First-principles data

At the r²SCAN+rVV10 level, monoclinic InTl5Cl6 (space group #12) shows an electrons per atom (filled shells, Tl 6s) of 1.9, a band centre from the valence band top (filled shells, Tl 6s) of -3.96 eV, an electrons per atom (filled shells, Tl 6p) of 0.8, an electrons per atom (filled shells, In 5s) of 1.9, a band centre from the valence band top (filled shells, In 5s) of -2.21 eV and an electrons per atom (filled shells, In 5p) of 0.8.